DFT results

Within DFT-PBEsol, MoPt2Zn (P4/mmm) (on the lattice of MoRh2Zn) is found to have a density of states within about 0.2 eV of the Fermi energy of 0.623 states/eV per atom and a mean Fermi speed of 4.099 10⁵ m/s.